C10H8CoN14 [C2/c] was studied in r2SCAN+rVV10 shifted to the HSE06 gap, where its refractive index at 589 nm at 12° to the c axis equals 1.73, its refractive index at 589 nm for light polarized at 18° to a equals 1.78 and its refractive index at 589 nm for light polarized along b equals 1.87.